non-SCC DFTB+LJ (tight binding) predicts that C₃₀H₁₂O₄ [P1̄] (at 8 GPa) (remark: doubtful) has an electron effective mass m* of 2.78 m0. rev-vdW-DF2 gives InGa₃S₄ [R3m] (at 4 GPa) (remark: doubtful) an electron effective mass m* of 0.47 m0. optB88-vdW predicts that CsBH₂F₂ [P4̄m2] (Pmm2 order with 67% unlike pairs) (remark: doubtful) has an electron effective mass m* of 1.04 m0. r2SCAN+rVV10 predicts that C₄H₆N₄O₃Se₂ [P1̄] (at 2 GPa) has an electron effective mass m* of 2.12 m0. r²SCAN predicts that HfZr₂Pt₄Bi₄ [Ama2] (remark: doubtful) has an electron effective mass m* of 0.23 m0. rev-vdW-DF2 gives COSe [R3m] (at 2 GPa) an electron effective mass m* of 1.63 m0. r²SCAN predicts that LiSb₃O₄Br₂ [Amm2] has an electron effective mass m* of 0.57 m0. PBEsol predicts that Cs₂InBiI₆ [R3] (+1.5% shear strain between [1-100] and [0001]) (remark: doubtful: the cells may differ in a second way, such as a distortion that only some of them made, so their differences needn't come from the stated change) has an electron effective mass m* of 0.09 m0.